tetragonal La2ThH6 (I4/mmm) by DFT (r2SCAN) => shear modulus μ 38 GPa, modulus of elasticity in tension 97 GPa
rhombohedral Zn$_{5}$Se$_{4}$S (R3m, #160) by r2SCAN+rVV10 => shear modulus μ 31 GPa, modulus of elasticity in tension 80.4 GPa